Calculated properties

Compound, Symmetry, Functional, Remark, Result
Gd4Pd3PtBi4, "P-43m, #215", DFT-r2SCAN, -, energy of formation -1.04 eV/atom
ScReNi4, "F-43m, #216", DFT-PBEsol, without LO-TO splitting, top optical phonon 394 cm-1
MgHf4InN2, P-6m2, MS-B86bl, -, energy of formation -0.91 eV/atom
NaInS2, R3m, DFT-PBEsol, -, lowest optical phonon at the zone centre (negative if imaginary) 107.7 cm⁻¹; mean electronic relative permittivity 5.974; mean lattice thermal conductivity at 300 K 2.872 W/(m K); lattice thermal conductivity across the c axis at 300 K 3.433 W/(m K); lattice thermal conductivity along the c axis at 300 K 1.750 W/(m K); mean lattice thermal conductivity at 300 K with a single isotope of each element 2.874 W/(m K)